Calculated properties

At the r2SCAN+rVV10 level, tetragonal Sr4SbAsO in I4mm, #107 shows a slope of Eg versus pressure of -32.4 meV/GPa, a computed band-gap deformation potential dE_g/d ln V of 1.51 eV, a computed V(∂Eg^dir/∂V) of 1.58 eV and a bulk modulus (K) of 46.6 GPa.
At the DFT (r2SCAN) level, monoclinic Ag5SF5 in C2/m, #12 shows a partial DOS of Ag 4d states at EF per eV and Ag atom of 0.47, a partial DOS of S 3p states at EF per eV and S atom of 1.22 and a partial DOS of F 2p states at EF per eV and F atom of 0.18.